Computed values

NaMnAs [P4/nmm] by DFT-LDA (remark: not the ground state) → magnetic moment per atom 0.6 Bohr magnetons per atom
tetragonal MnPd [P4/mmm] by HSE06 hybrid DFT (remark: not the ground state) → magnetic moment per atom 2.4 Bohr magnetons per atom
CaCoS2O8 [C2/m], spins parallel by HSEsol → magnetic moment per atom 0.2 Bohr magnetons per atom
tetragonal AmOCl (americium oxychloride) [P4/nmm] by AM05+U → magnetic moment per atom 2.0 Bohr magnetons per atom
orthorhombic SrMnNiGe2 [F222], I-4m2-ordered by DFT (PBEsol) → magnetic moment per atom 0.5 Bohr magnetons per atom
trigonal Sr2LaFe3O9 [P-3m1] by r2SCAN meta-GGA → magnetic moment per atom 0.8 Bohr magnetons per atom
monoclinic Co2Pt [C2/m], spin-parallel state by DFT-LDA → magnetic moment per atom 1.2 Bohr magnetons per atom
cubic MnCo7 [Fm-3m] by r2SCAN meta-GGA → magnetic moment per atom 2.0 Bohr magnetons per atom
Mo2NbTe6 [C2/m], on the lattice of Mo2VTe6 by r2SCAN+rVV10 → magnetic moment per atom 0.1 Bohr magnetons per atom
Ru4IrCo [P3m1] by DFT-LDA → magnetic moment per atom 0.2 Bohr magnetons per atom
trigonal SrCoGaO6 [P-31c] by r2SCAN-L → magnetic moment per atom 0.4 Bohr magnetons per atom
tetragonal Cu2BiMnSe4 [I-42m], lattice parameters set to Cu2InMnSe4 values by AM05 → magnetic moment per atom 0.5 Bohr magnetons per atom
orthorhombic Co2Pd2Cu3 [Imm2], ε_[100] = +2%, uniaxial by DFT (PBEsol) → magnetic moment per atom 0.6 Bohr magnetons per atom
FeMn [Pm-3m] by BEEF-vdW → magnetic moment per atom 1.6 Bohr magnetons per atom
tetragonal Rb3MnO4 [I-42m], at a pressure of 0.5 GPa by r2SCAN meta-GGA → magnetic moment per atom 0.2 Bohr magnetons per atom
rhombohedral AsNi2GaO6 [R3] by vdW-DF-cx+U → magnetic moment per atom 0.0 Bohr magnetons per atom
CrNi6Pb [P4/mmm] by DFT (PBEsol) → magnetic moment per atom 0.2 Bohr magnetons per atom
tetragonal Co5AgCu [I4mm] by r2SCAN meta-GGA → magnetic moment per atom 1.3 Bohr magnetons per atom
trigonal Rb2NaMnH6 [P-3m1] by DFT (PBEsol) → magnetic moment per atom 0.2 Bohr magnetons per atom
tetragonal CaCrRh2 [P4/mmm], at a pressure of 12 GPa by DFT (PBEsol) → magnetic moment per atom 0.5 Bohr magnetons per atom
tetragonal Co2Ni9As [P4/mmm], -1.6% (001) biaxial strain by DFT (PBEsol) → magnetic moment per atom 0.6 Bohr magnetons per atom
Co3Ga [I4/mmm], on the lattice of Rh3Ga by r2SCAN meta-GGA → magnetic moment per atom 1.3 Bohr magnetons per atom
VTi2Si2C5 [P3m1], +3% biaxial strain in the (11-20) plane, other dimensions held by AM05 → magnetic moment per atom 0.1 Bohr magnetons per atom
VAg6In [P4/mmm] by r2SCAN+SOC (remark: not the ground state) → magnetic moment per atom 0.4 Bohr magnetons per atom
rhombohedral TiInF6 [R-3] by r2SCAN meta-GGA → magnetic moment per atom 0.1 Bohr magnetons per atom
rhombohedral MgNiC2O6 [R-3] by BLYP → magnetic moment per atom 0.2 Bohr magnetons per atom
monoclinic Ca2FeCuO4 [C2/m], at a pressure of 4.5 GPa by HSE06 hybrid DFT (remark: doubtful) → magnetic moment per atom 0.0 Bohr magnetons per atom
tetragonal Ta2W2Co [I4/mmm], lattice parameters set to Ta2W2Ru values by HSE06 hybrid DFT → magnetic moment per atom 0.4 Bohr magnetons per atom
cubic FeTi2S4 [Fd-3m], at a pressure of 4 GPa by r2SCAN meta-GGA → magnetic moment per atom 0.0 Bohr magnetons per atom
monoclinic Co2AgNi5 [P2], -0.75% (001) biaxial strain by WC → magnetic moment per atom 0.8 Bohr magnetons per atom
MnPt3Pd [Imm2] by DFT (PBEsol) (remark: not the ground state) → magnetic moment per atom 0.8 Bohr magnetons per atom
CaFeSb2O6 [R3] by DFT (PBEsol) → magnetic moment per atom 0.4 Bohr magnetons per atom